Computed values

When Hf2Mo3Pt (R-3m) is calculated with PET-OMAD-S (machine-learned potential), the bulk modulus is 205 GPa. When C$_{4}$Ge$_{2}$Si$_{5}$Sn (P3m1) is calculated with DFT (PBEsol), the bulk modulus is 129 GPa. When MoRh$_{2}$ (Immm) is calculated with HSE06 hybrid DFT, the bulk modulus is 301 GPa. We ran PET-OMAD-S (machine-learned potential) on Al$_{4}$As$_{7}$In$_{3}$ (R3m) and found that its bulk modulus is 61 GPa.